{"formula": "α-ThC₂", "xc": "r2SCAN+rVV10", "magnetization M [Bohr magnetons per atom]": 0.00}
{"formula": "NO₂Br", "sg": "Pnma", "xc": "HSE06+D3", "magnetization M [Bohr magnetons per atom]": 0.00}